PbMg4Se5 (Imm2) by GLLB-SC (remark: doubtful) => hole mass (harmonic mean over directions) 2.490 m_e
LiMgHgBi (F$\bar{4}$3m) by PBEsol => shear modulus (Hill average) 23.20 GPa, Young's modulus (Hill average) 59.02 GPa, elastic constant C11 85.47 GPa, elastic constant C12 22.01 GPa, elastic constant C44 18.77 GPa, Poisson's ratio (Hill average) 0.272
Lu$_{3}$CuAg$_{2}$O$_{6}$ (C2/m) by PBEsol => bulk modulus 126 GPa
HgZn$_{2}$S$_{3}$ (R3m) by DD-PBE0 => theoretical smallest direct gap 1.580 eV
Ti$_{2}$PdCoZn$_{2}$In$_{2}$ (P$\bar{4}$m2) by PBEsol => density of states within about 0.2 eV of the Fermi level 0.355 states/eV per atom
MgIn$_{2}$ZrN$_{4}$ (I$\bar{4}$2m) by mBEEF => theoretical smallest direct gap 2.356 eV
SrEuCu$_{2}$As$_{2}$ (P$\bar{3}$m1), on the lattice of SrCaCu2As2 by PBEsol => mean distance to the nearest neighbour 2.651 Å, mean distance from the Eu site to its 12 nearest neighbours 3.093 Å
As$_{2}$Te$_{2}$Se (P2$_{1}$/m) by PET-OMat-S (machine-learned potential) => shear modulus (Hill average) 11.44 GPa, Young's modulus (Hill average) 27.39 GPa, Poisson's ratio (Hill average) 0.197, longitudinal speed of sound in a polycrystal 2.426 km/s, transverse speed of sound in a polycrystal 1.490 km/s, elastic Debye temperature 155.5 K
SrCu$_{3}$Si$_{2}$ (P6/mmm), on the lattice of SrPt3Si2 by r2SCAN => resistivity at 300 K 28.6 μΩ cm
Zr2PtNiGe2 (P-4m2), on the lattice of Ti2PtNiGe2 by HSE06 => theoretical band gap 0.65 eV
GdPt$_{5}$Al$_{2}$ (I4/mmm) by PET-OMat-S (machine-learned potential) (remark: without LO-TO splitting) => top optical phonon 337 cm⁻¹
ScZrSiGeAs$_{2}$ (Pmm2) by LDA (remark: doubtful: it includes the strain energy of another functional's geometry) => energy of mixing from ScZrGe2As2 and ScZrSi2As2 in the P4mm structure 4.527 meV/atom